Calculated properties

| formula | space group | system | method | computed minimum direct energy gap [eV] |
|---|---|---|---|---|
| O$_{4}$SiSn | Cmmm | (001) plane strained biaxially by -4.5% | HSE06 | 4.947 |
| KLaO$_{6}$Sn$_{2}$ | Imm2 | - | TPSS | 2.135 |
| S$_{5}$SeZr$_{3}$ | R3 | (0001) plane strained biaxially by +1% | DD-RSH-CAM | 2.348 |
| HfS$_{5}$SeSn$_{2}$ | P3m1 | - | LDA | 0.984 |